{"formula": "monoclinic ZrO2", "sg": "P21/c", "case": "Mg on Zr's site next to N on O's site, charge +3, on the O site with 3 Zr at 2.05 to 2.16 Å", "xc": "DFT-r2SCAN", "Bader charge of one O atom 3.9 Å from the defect center [e]": -1.31, "Bader charge of one O atom 4.0 Å from the defect center [e]": -1.32, "Bader charge of one O atom 4.1 Å from the defect center [e]": -1.35, "Bader charge of one O atom 4.9 Å from the defect center [e]": -1.33, "Bader charge of one O atom 5.4 Å from the defect center [e]": -1.33}
{"formula": "InSb (F-43m) with Mg on 1.56% of the In sites (2.3×10²⁰ cm⁻³)", "case": "periodic array of neutral dopants, at the undoped r2SCAN+rVV10 lattice, no spin-orbit coupling", "xc": "DFT-r2SCAN", "remark": "not checked against measurements", "relative band velocity at E_F (doped/undoped, with the dopant-array band-folding correction)": 0.98, "Fermi-surface spectral weight of the unfolded band [%]": 99, "Mg-derived fraction of the band at the Fermi level E_F [%]": 0.1, "contribution of the replaced host atom to the band at the Fermi surface before doping [%]": 0.3}
{"formula": "OH on As's site in free-standing monolayer arsenene (buckled honeycomb)", "xc": "DFT-HSE06", "most stable charge state for E_F at midgap [e]": 0.00, "upper limit of the stable charge-state range [e]": 0.00, "stable charge state, min. [e]": -1}
{"formula": "W", "sg": "Im-3m", "case": "ordered alloy with Os substituting for 1 of 16 W atoms, charge-neutral W15Os cell with Pm-3m symmetry, uniaxial tensile loading along [100], all other stress components relaxed to zero", "xc": "RPBE", "remark": "not checked against measurements; earlier instabilities weren't tested", "ideal tensile strength (first maximum of the true stress) [GPa]": 24.0, "engineering tensile strain at peak stress [%]": 12.5, "ideal tensile strength change (σ_alloy − σ_host)/σ_host [%]": -12.5}
{"formula": "monoclinic (P21/c) Hf0.5Zr0.5O2 with La on 6.25% of cation sites and Cl on 3.12% of anion sites", "case": "no applied stress, one SQS realization with cell contents Hf15Zr15La2O62Cl2", "xc": "r2SCAN+rVV10", "effective coordination number (ECN) of O": 3.4, "mean bond distance of O to its bonded neighbours [angstrom]": 2.146, "effective coordination number (ECN) of Cl": 3.6, "mean bond distance of Cl to its bonded neighbours [angstrom]": 2.635}
{"formula": "V2N", "sg": "P-31m", "case": "Ga interstitial (Ga_i)", "xc": "RPBE on r2SCAN geometries", "remark": "not checked against measurements", "dissolution energy of Ga, referenced to bulk Ga [eV]": 4.93}
{"formula": "ferroelectric LiTaO3", "sg": "R3c", "case": "interstitial Au", "xc": "r2SCAN with HSE06 band edges", "remark": "a further charge may be stable; a lower state may be missing; the guest may have taken a host atom's site", "max. stable charge state q [e]": 5}
{"formula": "otherwise H-covered AlN(0001)", "case": "reaction N2H4(g) + C2H5* → N2H3* + C2H6(g) (exchange with a surface group; the molecule's H atom bonds to the surface group's C atom, and the rest of the molecule stays on the surface) at a surface Al atom, H on three top atoms in four, a neighbouring Al bears H, 1.00 nm² cell", "xc": "r2SCAN+rVV10", "remark": "its k-points omit Γ, so the gap may be too wide; the surface rearranged as it relaxed", "calculated gap between the highest occupied and lowest unoccupied levels of the unreacted thin slab (surface states included) [eV]": 3.95, "calculated electronic gap of the thin slab model with its surface states in the TS structure [eV]": 3.45, "calculated thin-slab band gap including surface states after the reaction and removal of any gaseous product [eV]": 3.50}
{"formula": "isolated Ru_ad on Ag(111) (biaxial tension, ε = 1.5%)", "xc": "r2SCAN+rVV10", "remark": "this method missed its lab check on metal adatoms", "adsorption energy relative to the free atom (negative = bound) [eV]": -2.697}
{"formula": "zinc-blende ZnS(110) with one H2S per top-layer Zn, one third dissociated into SH and H", "case": "etch step *Zn + *SH + HCl(g) + H2O(g) → *Zn-Cl + H2O(g) + H2S(g) (HCl turning SH into H2S, with H2O as the proton's relay), surface unit cell of 1.22 nm²", "xc": "HSE06-D3(BJ)//r2SCAN+rVV10", "remark": "not checked against measurements; includes a rearrangement after desorption; the reference surface relaxed to a lower form", "energy required to desorb both product molecules into the gas phase [eV]": -0.02}
{"formula": "Ti(CH3NCH2)(N(CH3)2) adsorbed at the Si/Ti-terminated (0001) face of Ti5Si3", "xc": "rev-vdW-DF2", "remark": "the program warned about an electronic state", "shortest Ti–Si bond length between adsorbate and surface [angstrom]": 2.48, "shortest bond from adsorbate Ti to surface Ti [angstrom]": 2.70, "shortest C–Ti bond length between adsorbate and surface [angstrom]": 2.28, "shortest H–Ti bond length between adsorbate and surface [angstrom]": 2.11, "shortest N–Ti bond length between adsorbate and surface [angstrom]": 2.13, "longest titanium-nitrogen bond length in the adsorbate [angstrom]": 2.12}
{"formula": "CdF2(111)", "case": "reaction Cd* + 2 F* + 2 H2(g) → Cd vacancy + CdH2(g) + 2 HF(g) at a top Cd atom (originally bonded to 7 F), surface unit cell of 1.50 nm²", "xc": "rev-vdW-DF2//r2SCAN+rVV10", "remark": "r2SCAN+rVV10 missed its lab check on which materials etch", "net reaction energy per atom removed [eV]": 4.21}